DFT results

Ba₂GeSb₄S₁₀ (space group P4₂/mbc), interstitial H (Hᵢ) | r2SCAN+rVV10 with HSE06 band edges (remark: further charges may be stable) | transition level (-/+) above E_v: 1.41 eV | transition level (-/+) below E_c: 0.44 eV
Cs₂RbInP₂ (space group Ibam), Rb vacancy (V(Rb)) | r2SCAN+rVV10 with HSE06 band edges | acceptor level (-/0) above E_v: 0.51 eV | acceptor level (-/0) below E_c: 1.05 eV
Sc2In4O9 (space group P-3c1), interstitial H | DD-RSH-CAM (remark: further charges may be stable) | transition level (-/+) above E_v: 4.99 eV | transition level (-/+) below E_c: 0.06 eV
chalcopyrite copper aluminum disulfide, interstitial S (Sᵢ) | r2SCAN with HSE06 band edges (remark: further charges may be stable) | acceptor level (-/0) above E_v: 1.96 eV | acceptor level (-/0) below E_c: 1.19 eV | double acceptor level (2-/-) above E_v: 2.41 eV | double acceptor level (2-/-) below E_c: 0.75 eV